{"compound": "Fe2Zn3O7", "space_group": "Cmc2_1", "method": "r2SCAN+U", "incompressibility [GPa]": 173}
{"compound": "SnIn2Ba8", "space_group": "C2/m", "method": "r2SCAN", "incompressibility [GPa]": 15}